Computed values

| Compound | Symmetry | Functional | Density [g/cm³] | Energy above competing phases [meV/atom] | Cohesive energy [eV/atom] | States at Fermi level [per eV per atom] |
|---|---|---|---|---|---|---|
| LiMgCuGa | #216 | r2SCAN | 4.47 | 170 | 2.60 | 0.28 |